BaTiO$_3$ perovskite ((001) film, -2% epitaxial strain, P4mm structure, pseudocubic cell with a ≤ b) was studied in LDA (remark: the same calculation in r2SCAN+rVV10 missed its lab check; the cell is polar, so this may be a frozen ferroelectric's response; r2SCAN+rVV10 missed a lab check of how strain shifts anatase's soft mode), where its a-axis soft-mode frequency equals 150 cm-1, its soft-mode wavenumber along b equals 150 cm-1, its soft-mode frequency along the c axis equals 177 cm-1, its a-axis soft-mode contribution normalized to the a-axis ionic dielectric constant equals 0.97, its fractional soft-mode contribution to ε$_{ion}$ along b equals 0.97 and its soft-mode share of the c-axis lattice permittivity equals 0.35.